{"compound": "Mn17Fe12", "space_group": "I-43m", "method": "r2SCAN meta-GGA", "modulus of rigidity [GPa]": 63, "Young's modulus (Y) [GPa]": 155}
{"compound": "monoclinic SbTeSe", "space_group": "C2/m", "method": "r²SCAN+D4", "modulus of rigidity [GPa]": 13, "Young's modulus (Y) [GPa]": 32}
{"compound": "monoclinic VP₂O₇", "space_group": "P2₁", "method": "r²SCAN+U", "modulus of rigidity [GPa]": 42, "Young's modulus (Y) [GPa]": 105}
{"compound": "tetragonal Mg₆YCa", "space_group": "P4/mmm", "method": "r2SCAN meta-GGA", "modulus of rigidity [GPa]": 25, "Young's modulus (Y) [GPa]": 62}
{"compound": "orthorhombic Gd₂SrO₄", "space_group": "Pnma", "method": "r²SCAN+rVV10", "modulus of rigidity [GPa]": 61, "Young's modulus (Y) [GPa]": 153}
{"compound": "sarcopside-type Fe₃P₂O₈", "method": "r²SCAN+U", "modulus of rigidity [GPa]": 43, "Young's modulus (Y) [GPa]": 113}
{"compound": "hexagonal ZnPt₃B", "space_group": "P6̄2m", "method": "r2SCAN meta-GGA", "modulus of rigidity [GPa]": 49, "Young's modulus (Y) [GPa]": 135}
{"compound": "orthorhombic HgHf₃N", "space_group": "Cmcm", "method": "r2SCAN meta-GGA", "modulus of rigidity [GPa]": 91, "Young's modulus (Y) [GPa]": 231}
{"compound": "TiMoAl6", "space_group": "P4/mmm", "method": "r2SCAN meta-GGA", "modulus of rigidity [GPa]": 106, "Young's modulus (Y) [GPa]": 251}
{"compound": "triclinic Sn₄NiZn₃P₁₆O₄₈", "space_group": "P1", "method": "r2SCAN meta-GGA", "modulus of rigidity [GPa]": 20, "Young's modulus (Y) [GPa]": 49}
{"compound": "Ag2PbO2", "space_group": "C2/c", "method": "r²SCAN+rVV10", "modulus of rigidity [GPa]": 17, "Young's modulus (Y) [GPa]": 47}
{"compound": "monoclinic SnNa₂Se₃", "space_group": "P2₁/c", "method": "DFT (PBEsol)", "modulus of rigidity [GPa]": 7, "Young's modulus (Y) [GPa]": 18}